Calculated properties

| Formula | Space group | Case | Method | Remark | Result | lab value |
|---|---|---|---|---|---|---|
| Pb5Se6 | C2/m | - | the bands' velocities (r2SCAN, with PBEsol's spin-orbit correction) | - | plasma energy in r2SCAN 2.06 eV | - |
| monoclinic IrGaCa2O6 | P21/c | - | r2SCAN | - | bulk modulus 181 GPa | - |
| orthorhombic PbZnVO5H | Pnma | - | r2SCAN+U | - | bulk modulus 87 GPa | - |
| cubic Be3ZnTe4 | P-43m | (100) surface | r2SCAN+rVV10 | - | surface energy 0.76 J/m2 | - |
| In2Sb4Se9 | P-3c1 | (01-13) surface | r2SCAN+rVV10 | perhaps lowered by a distortion | surface energy 0.33 J/m2 | - |
| monoclinic Na3Ti2Si2O12P | Cc | - | G₀W₀@r2SCAN | - | calculated least direct gap by G0W0, before the exciton 5.86 eV | - |
| B20 CoSi | P213 | - | r2SCAN, quasi-harmonic to first order | - | mean linear thermal expansion at 300 K by r2SCAN 8.66 10⁻⁶/K; mean linear thermal expansion from 300 to 1000 K by r2SCAN 9.8 10⁻⁶/K; mean Grüneisen parameter at 300 K by r2SCAN 1.86; thermal pressure coefficient at 300 K by r2SCAN 6.20 MPa/K | linear thermal expansion coefficient = 11.1 10⁻⁶/K (293 to 1073 K) |
| monoclinic Ta2FeMg2O8 | C2/c | temperature: 300, mass of: Ta, mass: 92.9 | Boltzmann equation in r2SCAN+U, with Ta's mass set to 92.9 | - | mean width of the phonons, as a share of their frequency, at 300 K by the Boltzmann equation in r2SCAN+U, with one element's mass changed 1.70 %; share of the lattice thermal conductivity that is tunnelling between modes at 300 K by the Boltzmann equation in r2SCAN+U, with one element's mass changed 12.00 %; share of the heat-carrying phonons' scattering that is by four-phonon collisions at 300 K by the Boltzmann equation in r2SCAN+U, with one element's mass changed 5.0 %; free path beyond which half of the heat is carried at 300 K by the Boltzmann equation in r2SCAN+U, with one element's mass changed 23.8 nm | - |
| rhombohedral Sn3PO4F3 | R3 | - | HSE06 | - | energy of formation -2.07 eV/atom | - |
| rhombohedral Co4MnTi3 | R-3m | - | r2SCAN | - | bulk modulus 164 GPa | - |
| triclinic Zr9LaO20 | P1 | - | r2SCAN, with HSE06's ε∞ | - | highest vibration at Γ, with the longitudinal shift 752 cm⁻¹; largest principal refractive index 2.30 | - |
| hexagonal CeOBr2 | P63/mmc | - | HSE06+D3 | - | energy of formation -2.38 eV/atom | - |
| Sc8Se3S4 | C2/m | - | r2SCAN | - | coherence length without defects in r2SCAN 921 nm; London penetration depth without defects in r2SCAN 89 nm; product of λ and the phonons' mean square energy in r2SCAN 188 meV²; logarithmic mean energy of the phonons that couple in r2SCAN 18.0 meV; depairing current density without defects 1.39 MA/cm² | - |
| orthorhombic Ir5Ba2B4 | Fmmm | - | r2SCAN | - | density 12.71 g/cm³; energy above competing phases 11 meV/atom; cohesive energy 6.40 eV/atom; states at Fermi level 0.36 per eV per atom | - |
| K6Ti2O7 | P21/c | - | HSE06 | - | net moment 0.00 μB/atom | - |
| rhombohedral Bi4SeS2 | R-3m | - | r2SCAN+rVV10 | - | free path beyond which half of the heat is carried at 300 K by the Boltzmann equation in r2SCAN 16.1 nm; share of the heat-carrying phonons' scattering that is by four-phonon collisions at 300 K by the Boltzmann equation in r2SCAN 14.2 % | - |
| La4Bi3Se | P2/c | - | r2SCAN+rVV10 | - | bulk modulus 57 GPa | - |
| tetragonal Sc5Sb4S | I4/mmm | - | Eliashberg theory (on r2SCAN's linear response, with PBEsol's spin-orbit correction) | - | coherence length without defects in r2SCAN, with any correction for spin-orbit coupling 407 nm; product of λ and the phonons' mean square energy in r2SCAN, with any correction for spin-orbit coupling 90 meV²; logarithmic mean energy of the phonons that couple in r2SCAN, with any correction for spin-orbit coupling 7.9 meV | - |
| tetragonal ordered BeTe0.75Se0.25 | I-42m | temperature: 300 | r2SCAN+rVV10 | - | lattice thermal conductivity in its best direction at 300 K by the Boltzmann equation in r2SCAN 42.76 W/(m K); mean lattice thermal conductivity with one isotope of each element at 300 K by the Boltzmann equation in r2SCAN 63.46 W/(m K); share of the heat-carrying phonons' scattering that is by four-phonon collisions at 300 K by the Boltzmann equation in r2SCAN 6.6 %; free path beyond which half of the heat is carried at 300 K by the Boltzmann equation in r2SCAN 153.9 nm; lattice thermal conductivity along a at 300 K by the Boltzmann equation in r2SCAN 42.76 W/(m K); lattice thermal conductivity along b at 300 K by the Boltzmann equation in r2SCAN 42.76 W/(m K) | - |
| orthorhombic AlFeF5 | Immm | - | r2SCAN+U | - | lowest optical vibration at Γ in either order 25 cm⁻¹; spin-phonon shift at Γ 1 cm⁻¹ | - |
| cubic RhCd6O8 | Fm-3m | (311) surface | r2SCAN | - | surface energy 1.09 J/m2 | - |
| monoclinic InCd2AgS4 | Cm | - | strained cells' stresses (r2SCAN+rVV10) | - | longitudinal modulus, as AMSET was given it 78 GPa | - |
| tetragonal Sc4CSb2 | I4/mmm | - | r2SCAN | - | shear modulus 47 GPa; Young's modulus 119 GPa | - |
| orthorhombic ZnSiAsP | I212121 | - | a fit to the RPA's screening (on r2SCAN's bands) | - | inverse range of the screening 1.24 Å⁻¹ | - |